Simulation summary

DFT (PBEsol) gives orthorhombic In4NAs2Sb (Pmm2, #25) a DOS within ~0.2 eV of EF of 0.171 states/eV per atom.

r2SCAN meta-GGA predicts that tetragonal ordered Ge0.25Si0.75 (P-4m2, #115) (+3.6% biaxial strain in the (100) plane) has a calculated lowest direct band-gap energy E_dir of 0.531 eV.